Task: estimate the HSE06 result for As on Si's site next to Pt on Si's site in diamond cubic Si (Fd-3m) (charge 0, spin 1/2, about Cs symmetry, nucleus: Si with 3 Si at 2.34 to 2.36 Å and 1 As at 2.38 Å, 3.88 Å from the atom with the most spin, mean of 2 alike) (remark: the isotropic part lacks core polarization).
Answer: isotropic hyperfine constant a(²⁹Si) -12.7 MHz and ²⁹Si anisotropic hyperfine parameter b (with A∥ = a + 2b) -2.09 MHz